crystal  space group  case  theory  remark  result  experiment
C40 TiSi2  P6_222  (0001)-oriented surface, film thickness 10.9 Å  WC  -  density of states N(E) averaged over approximately EF ± 0.2 eV 0.486 states/eV per atom  -
CdI2-type CaI2  -  two-dimensional crystal, thickness 1 layer  evGW0@r2SCAN  -  computed E_gap 7.8 eV  bulk CaI2 (P-3m1): band gap 6.0 eV
Rh2In3  P-3m1  (0001) surface, 21.9 Å film  HSEsol  -  work function 4.3 eV  -
In2Al6P5As3  P3m1  neutral In-on-P antisite (site 5 of 5), 48-atom cell  MGGAC  doubtful  net magnetic moment of the simulation cell (spin only) 2.005 μB  -
B20 RuSi  -  ruthenium-site lithium, site fraction 1/16  HSE06  doubtful: it includes the strain energy of another functional's geometry  ΔE_sub 1.2 eV  -
chalcopyrite AlCuS2  -  aluminum-site tellurium, site fraction 1/8  r2SCAN  -  computed width of the largest electronic gap close to EF 0.600 eV; computed gap between the highest occupied and lowest unoccupied levels 0.000 eV  undoped AlCuS2 (chalcopyrite, I-42d): band gap 3.5 eV (298 K)
tetragonal GaZn2CuTe4  I-42m  tellurium-site antimony, site fraction 1/16  PBEsol+D3(BJ)  doubtful: it includes the strain energy of another functional's geometry  ΔE_sub 1.0 eV  -
orthorhombic BiSc2SbO8  Cmmm  -  r2SCAN  -  hole effective mass mh* harmonically averaged over directions 1.701 mₑ  -
Mo2GaC MAX phase  P63/mmc  Br substituting for C, 1 in 8  r2SCAN  -  density of states N(E) averaged over approximately EF ± 0.4 eV 0.514 states/eV per atom  -
rhombohedral Al2W3Nb3  R32  -  PET-OMAD-S (machine-learned potential)  -  atomic volume 16 Å³ per atom  -
NiAs-type MgTe  P63/mmc  Ta substituting for Mg, 1 in 36  PBEsol  -  ΔE_sub 3.1 eV  -
SrCa2Al  P4mm  (110) surface, 5.4 Å film  r2SCAN  -  work function 2.7 eV  -